Calculated properties

Crystal; Symmetry; Case; Method; Remark; Result
Ti2TaNb3; P-1; (010) surface, 10.7 Å film; DFT (r2SCAN); -; "mean distance to the nearest neighbour 2.704 Å; distance between the film's outermost nuclei 9.108 Å; shortest distance between two atoms 2.601 Å"
OSc₂Zr; No. 65; neutral V_Sc, 36-atom simulation cell; hybrid DFT (HSE06); -; density of states within about 0.4 eV of the Fermi level 0.666 states/eV per atom
ordered Mg₀.₅Cd₀.₂₅Zn₀.₂₅S; No. 121; Ag_Cd, site fraction 1/5; hybrid DFT (HSE06); -; "theoretical widest gap near the Fermi level 2.415 eV; theoretical gap between filled and empty levels 0.681 eV; net spin moment of the cell 1 μB; largest spin moment on one atom 0.244 μB"
BiCsN; No. 12; (110) face, 9.2-Å-thick slab; DFT-LDA; doubtful; density of states within about 0.2 eV of the Fermi level 0.392 states/eV per atom